Simulation summary

With DFT (LDA), we obtain for gallium replacing magnesium (Ga_{Mg}) in karrooite (MgTi2O5) (Cmcm) (substituted fraction x = 1/6) (remark: doubtful) a total magnetization of the cell of 0.122 μB and a largest atomic spin magnetic moment of 0.025 μB.
With hybrid DFT (HSE06), we obtain for a (001) slab of scheelite-type CsTcO4 (I41/a) (thickness t = 3.5 Å) (remark: doubtful) a surface energy γ of 0.10 J m-2.
With PET-MAD-S 1.6 (machine-learned potential), we obtain for a (001) slab of tetragonal SrMg4Ag2 (P42/mnm) (thickness t = 9.1 Å) a surface energy γ of 0.83 J m-2.
With TASK, we obtain for sulfur replacing oxygen (S_{O}) (next to 2 H and 1 Se) in monoclinic CaH4SeO6 (C2/c) (substituted fraction x = 1/12) a median of the energy distribution of optical transitions of 11.51 eV.